Simulation summary

Compound; Functional; Remark; Result
homogeneous gas-phase silylation step HfF₄ + Si₂H₆ → Hf(SiH₃)F₃ + SiH₃F; transition-state theory with Eckart tunneling on r2SCAN-D4//ωB97X-D3(BJ); not checked against measurements; "log10 of the bimolecular rate constant in cm³/(molecule·s) at 100 °C (high-pressure limit) -32.3; log10 of the bimolecular rate constant in cm³/(molecule·s) at 200 °C (high-pressure limit) -28.4; log10 of the bimolecular rate constant in cm³/(molecule·s) at 300 °C (high-pressure limit) -25.8; log10 of the bimolecular rate constant in cm³/(molecule·s) at 400 °C (high-pressure limit) -24.0"
the gas-phase oxidative addition Pt(CH3)2(CO) + H2 → PtH2(CH3)2(CO); transition-state theory with Eckart tunneling on r2SCAN-D4//ωB97X-D3(BJ); "the same calculation in ωB97M-V missed its lab check on rates; needs a change of spin, so may be far slower; may be far slower at low pressure; a path in another spin may be far faster; strong spin-orbit coupling is left out"; "log10 of the high-pressure-limit rate constant (cm³ molecule⁻¹ s⁻¹) for the triplet pathway at 100 °C -34.9; log10 of the high-pressure-limit rate constant (cm³ molecule⁻¹ s⁻¹) for the triplet pathway at 200 °C -29.9; log10 of the high-pressure-limit rate constant (cm³ molecule⁻¹ s⁻¹) for the triplet pathway at 300 °C -26.6; log10 of the high-pressure-limit rate constant (cm³ molecule⁻¹ s⁻¹) for the triplet pathway at 400 °C -24.2"